{"compound": "ordered Ge1.5Si1.5N4", "space_group": "P-6, hexagonal", "method": "evGW0@PBEsol", "calculated largest spacing between adjacent energy levels near the Fermi level [eV]": 5.184, "calculated gap between the highest occupied and lowest unoccupied levels [eV]": 5.184}